- tetragonal Mg$_9$In$_4$ (I4/m), Ca at the Mg position (site 3 of 3), site fraction 1/27: HSE06 substitutional energy -0.21 eV
- NiAs-type SnCu, Sb at the Sn position, site fraction 1/16: SG4 substitutional energy 0.18 eV
- cubic Mn$_8$N (Fm$\bar{3}$m), P at the N position, site fraction 1/4: PBEsol (remark: doubtful) substitutional energy 2.96 eV
- Sn3Si3N8 (C2), Al substituting for Si (site 2 of 2), 1 in 6: HSE06 (remark: doubtful: it includes the strain energy of another functional's geometry) substitutional energy 0.88 eV
- monoclinic Ta$_6$Nb$_2$CN$_3$ (P2/m), W at the Nb position, site fraction 1/4: PBEsol substitutional energy 1.13 eV
- ZrS3 (P21/m), Co substituting for Zr, 1 in 8: LDA (remark: doubtful: it includes the strain energy of another functional's geometry) substitutional energy 6.12 eV
- tetragonal Ru$_3$CoAl$_4$ (P4/mmm), Ni at the Co position, site fraction 1/4: PBEsol substitutional energy -0.26 eV
- monoclinic LaZrTe$_3$ (C2/m), W at the Zr position, site fraction 1/6: r²SCAN+D3(BJ)-ATM (remark: doubtful: it includes the strain energy of another functional's geometry) substitutional energy 3.16 eV
- Li2PtO3 (C2/m), Pb substituting for Li (site 1 of 3), 1 in 12: r2SCAN substitutional energy 4.89 eV
- hexagonal Mg$_7$Ga$_4$ (P$\bar{6}$m2), Sn at the Ga position (11-fold site), site fraction 1/12: r²SCAN+SOC substitutional energy 0.14 eV
- Tl3TaS4 (I-43m), Mo substituting for Ta, 1 in 4: BEEF-vdW substitutional energy 2.20 eV
- ThSi2-type YSi2 (I41/amd), Gd substituting for Y, 1 in 10: HSE06 (remark: doubtful: it includes the strain energy of another functional's geometry) substitutional energy 0.06 eV